Calculated properties

gas-phase dissociative electron attachment e⁻ + AsH(OiPr)2 → AsH(OiPr)⁻ + OiPr by CCSD(T)//ωB97X-D3(BJ) (remark: not checked against measurements) => minimum energy thermochemically required for the reaction at 0 K 2.21 eV
gas-phase dissociative ionization e⁻ + ScCl3(PMe3) → ScCl2(PMe3)⁺ + Cl + 2 e⁻ by ωB97M-V//ωB97X-D3(BJ) (remark: not checked against measurements) => minimum energy thermochemically required for the reaction at 0 K 11.18 eV
gas-phase dissociative electron attachment e⁻ + SbH2(NHtBu) → SbH2 + NHtBu⁻ by r²SCAN-D4//ωB97X-D3(BJ) (remark: not checked against measurements) => minimum energy thermochemically required for the reaction at 0 K 1.47 eV
DEA of free Ni(CO)₃(OH₂) molecules forming neutral CO plus Ni(CO)₂(OH₂)⁻ as a weakly bound cluster of its pieces by CCSD(T)//ωB97X-D3(BJ) (remark: not checked against measurements; some of this molecule's thresholds have a large triples correction; spin-contaminated) => minimum energy thermochemically required for the reaction at 0 K 1.00 eV
gas-phase electron-impact dissociative ionization Cr(C₂H₄)(CO)₅ + e⁻ → C₂H₄⁺ + Cr(CO)₅ + 2e⁻ by ωB97M-V//ωB97X-D3(BJ) (remark: not checked against measurements) => minimum energy thermochemically required for the reaction at 0 K 11.34 eV
gas-phase dissociative electron attachment e⁻ + WCl5(OSiMe3) → WCl4(OSiMe3) + Cl⁻ by B2GP-PLYP-D3(BJ)//ωB97X-D3(BJ) (remark: not checked against measurements) => minimum energy thermochemically required for the reaction at 0 K -1.10 eV
gas-phase dissociative electron attachment e⁻ + Sb(SiMe3)Cl2 → Sb(SiMe3)Cl⁻ + Cl by ωB97M-V//ωB97X-D3(BJ) (remark: not checked against measurements) => minimum energy thermochemically required for the reaction at 0 K 1.57 eV
the gas-phase dissociative electron attachment e⁻ + MnCp(CO)(CNMe) → MnCp(CNMe)⁻ + CO, CNMe: methyl isocyanide by B2GP-PLYP-D3(BJ)//ωB97X-D3(BJ) (remark: not checked against measurements; a ground state's spin is unsure; spin-contaminated; an electronic state is unsure) => minimum energy thermochemically required for the reaction at 0 K 1.00 eV
gas-phase dissociative electron attachment e⁻ + ZrH(iPr)3 → ZrH(iPr)2 + iPr⁻ by B2GP-PLYP-D3(BJ)//ωB97X-D3(BJ) (remark: not checked against measurements) => minimum energy thermochemically required for the reaction at 0 K 3.16 eV
gas-phase ion-pair formation e⁻ + NbCl5(SMe2) → NbCl4(SMe2)⁺ + Cl⁻ + e⁻ by PBE0-D3(BJ)//ωB97X-D3(BJ) (remark: not checked against measurements) => minimum energy thermochemically required for the reaction at 0 K 6.54 eV
the gas-phase ion-pair formation e⁻ + SeMe(NHtBu) → SeMe⁻ + NHtBu⁺ (rearranged) + e⁻ by ωB97M-V//ωB97X-D3(BJ) (remark: not checked against measurements) => minimum energy thermochemically required for the reaction at 0 K 5.51 eV
gas-phase ion-pair formation e⁻ + MgCp(SiH3) → Mg(SiH3)⁺ + Cp⁻ + e⁻ by r²SCAN-D4//ωB97X-D3(BJ) (remark: not checked against measurements) => minimum energy thermochemically required for the reaction at 0 K 8.42 eV
gas-phase dissociative electron attachment e⁻ + S(NEtMe)2 → S(NEtMe) + NEtMe⁻ by r²SCAN-D4//ωB97X-D3(BJ) (remark: not checked against measurements) => minimum energy thermochemically required for the reaction at 0 K 1.23 eV
gas-phase dissociative electron attachment e⁻ + V(NtBu)Br3 → VBr3⁻ + NtBu by B2GP-PLYP-D3(BJ)//ωB97X-D3(BJ) (remark: not checked against measurements; the double hybrid and the other functionals disagree) => minimum energy thermochemically required for the reaction at 0 K 2.33 eV
the gas-phase dissociative electron attachment e⁻ + NbCl4(NEtMe) → NbCl3(NEtMe) + Cl⁻ by B2GP-PLYP-D3(BJ)//ωB97X-D3(BJ) (remark: not checked against measurements) => minimum energy thermochemically required for the reaction at 0 K -0.33 eV
gas-phase DEA channel Nb(NH₂)₅ + e⁻ → Nb(NH₂)₄ + NH₂⁻ by CCSD(T)//ωB97X-D3(BJ) (remark: not checked against measurements) => minimum energy thermochemically required for the reaction at 0 K 2.14 eV
gas-phase dissociative ionization e⁻ + Mg(tBu)2 → Mg(tBu)⁺ + tBu + 2 e⁻ by r²SCAN-D4//ωB97X-D3(BJ) (remark: not checked against measurements) => minimum energy thermochemically required for the reaction at 0 K 7.86 eV
the gas-phase dissociative electron attachment e⁻ + LaCl2(NiPr2) → LaCl2 + NiPr2⁻ by PBE0-D3(BJ)//ωB97X-D3(BJ) (remark: not checked against measurements) => minimum energy thermochemically required for the reaction at 0 K 3.02 eV
gas-phase dissociative ionization e⁻ + SbMe2Ph → SbMe2⁺ + Ph + 2 e⁻ by CCSD(T)//ωB97X-D3(BJ) (remark: not checked against measurements) => minimum energy thermochemically required for the reaction at 0 K 10.49 eV
the gas-phase dissociative ionization e⁻ + GaCl3(NHMe2) → GaCl2(NHMe2) + Cl⁺ + 2 e⁻ by CCSD(T)//ωB97X-D3(BJ) (remark: not checked against measurements) => minimum energy thermochemically required for the reaction at 0 K 17.49 eV
gas-phase DEA reaction WCl₃Br₂ + e⁻ → WCl₂Br₂⁻ + Cl by CCSD(T)//ωB97X-D3(BJ) (remark: not checked against measurements; a large triples correction) => minimum energy thermochemically required for the reaction at 0 K 0.35 eV
gas-phase dissociative ionization e⁻ + MgCpCl → MgCl⁺ + Cp + 2 e⁻ by B2GP-PLYP-D3(BJ)//ωB97X-D3(BJ) (remark: not checked against measurements) => minimum energy thermochemically required for the reaction at 0 K 11.35 eV
gas-phase dissociative electron attachment e⁻ + AsMe2(OSiMe3) → AsMe(OSiMe3)⁻ + CH3 by B2GP-PLYP-D3(BJ)//ωB97X-D3(BJ) (remark: not checked against measurements) => minimum energy thermochemically required for the reaction at 0 K 1.82 eV
gas-phase dissociative electron attachment e⁻ + SbCl2(OSiMe3) → SbCl2 + OSiMe3⁻ by B2GP-PLYP-D3(BJ)//ωB97X-D3(BJ) (remark: not checked against measurements) => minimum energy thermochemically required for the reaction at 0 K 1.01 eV
the gas-phase dissociative electron attachment e⁻ + WO2(OtBu)2 → WO2(OtBu) + OtBu⁻ by B2GP-PLYP-D3(BJ)//ωB97X-D3(BJ) (remark: not checked against measurements) => minimum energy thermochemically required for the reaction at 0 K 3.20 eV
the gas-phase dissociative electron attachment e⁻ + SePhCl → SeCl⁻ + Ph by PBE0-D3(BJ)//ωB97X-D3(BJ) (remark: not checked against measurements) => minimum energy thermochemically required for the reaction at 0 K 0.73 eV
the gas-phase ion-pair formation e⁻ + Sn(iPr)(NMe2)3 → Sn(iPr)(NMe2)2⁻ + NMe2⁺ (rearranged) + e⁻ by r²SCAN-D4//ωB97X-D3(BJ) (remark: not checked against measurements) => minimum energy thermochemically required for the reaction at 0 K 6.20 eV
[M − C3H7]⁺ formation by electron-impact dissociative ionization of gas-phase M = Nb(i-C3H7)Cl₄, e⁻ + M → NbCl₄⁺ + •CH(CH3)2 + 2 e⁻ by PBE0-D3(BJ)//ωB97X-D3(BJ) (remark: not checked against measurements) => minimum energy thermochemically required for the reaction at 0 K 9.13 eV
dissociative electron attachment to gas-phase Mo(CO)₃(PH₃) producing Mo(CO)₃⁻ and PH₃ by CCSD(T)//ωB97X-D3(BJ) (remark: not checked against measurements) => minimum energy thermochemically required for the reaction at 0 K -0.08 eV
gas-phase dissociative electron attachment e⁻ + Mg(OH)(acac) → Mg(acac)⁻ + OH, acac: acetylacetonato by CCSD(T)//ωB97X-D3(BJ) (remark: not checked against measurements) => minimum energy thermochemically required for the reaction at 0 K 4.34 eV
gas-phase DEA reaction Nb(SiH₃)F₄ + e⁻ → Nb(SiH₃)F₃ + F⁻ by CCSD(T)//ωB97X-D3(BJ) (remark: not checked against measurements) => minimum energy thermochemically required for the reaction at 0 K 1.93 eV
dissociative electron attachment to gas-phase SnF₄(OH₂) giving SnF₃(OH₂)⁻ (a weakly bound complex of fragments) + F by CCSD(T)//ωB97X-D3(BJ) (remark: not checked against measurements) => minimum energy thermochemically required for the reaction at 0 K 0.61 eV